PET-OMAD-S (machine-learned potential) run on L12 PdAu3 finished: θD from elastic constants = 182.7 K
PET-OMAD-S (machine-learned potential) run on Ga3AlN4 (Pm) finished: θD from elastic constants = 647.6 K
MACE-MPA-0 (machine-learned potential) run on HfGeZrTiO8 (P2) finished: θD from elastic constants = 411.4 K
DFT (PBEsol) run on In2Ga2As3Sb (Pm) (remark: doubtful) finished: θD from elastic constants = 250.3 K
PET-OMat-S (machine-learned potential) run on RuCoPt3Al5 (Amm2) finished: θD from elastic constants = 332.0 K
MACE-MPA-0 (machine-learned potential) run on Ga3Al2P4As (Cm) finished: θD from elastic constants = 411.9 K
SevenNet-l3i5 (machine-learned potential) run on Ti5CoIn2N2 (I4/mmm) (remark: not the ground state) finished: θD from elastic constants = 379.2 K
DFT (PBE) run on TaFe3 (Fm-3m) finished: θD from elastic constants = 388.1 K
PET-OMat-S (machine-learned potential) run on In2Ga2AlP5 (Cm) finished: θD from elastic constants = 368.4 K
r²SCAN+D3(BJ) run on Al2SbAs (P-4m2) finished: θD from elastic constants = 343.8 K
MACE-MPA-0 (machine-learned potential) run on V2CoNiSi8 (C2/m) finished: θD from elastic constants = 507.5 K
SevenNet-0 (machine-learned potential) run on Lu5Sc3Te (P-62m) finished: θD from elastic constants = 147.5 K
DFT (PBE) run on NaLi2Bi3S6 (C2/m) finished: θD from elastic constants = 242.0 K
PET-OMat-S (machine-learned potential) run on SnGeSiN4 (P21/m) finished: θD from elastic constants = 528.0 K
MACE-MPA-0 (machine-learned potential) run on ScBiAlGaO6 (R3) finished: θD from elastic constants = 475.0 K
MACE-MPA-0+D3(BJ) (machine-learned potential) run on BaSrTiSnO6 (I-4) finished: θD from elastic constants = 545.0 K
MACE-MPA-0 (machine-learned potential) run on TiAlGa2O6 (R3) finished: θD from elastic constants = 609.0 K
MACE-MPA-0 (machine-learned potential) run on KTiZrSnO6 (Cm) finished: θD from elastic constants = 289.2 K
PET-MAD-S 1.6 (machine-learned potential) run on InGa3AlAs5 (Imm2) finished: θD from elastic constants = 310.5 K
MACE-MPA-0 (machine-learned potential) run on In4Al3GaO12 (R3) finished: θD from elastic constants = 553.2 K
DFT (PBE) run on SnPb3Te4 (Pm-3m) finished: θD from elastic constants = 183.5 K
MACE-MPA-0 (machine-learned potential) run on Na2BrCl (P4/mmm) finished: θD from elastic constants = 249.8 K
PET-MAD-S 1.6 (machine-learned potential) run on Ge4Te3S (Pm-3m) finished: θD from elastic constants = 290.2 K
MACE-MPA-0 (machine-learned potential) run on BiSbCr2O6 (R3) finished: θD from elastic constants = 283.6 K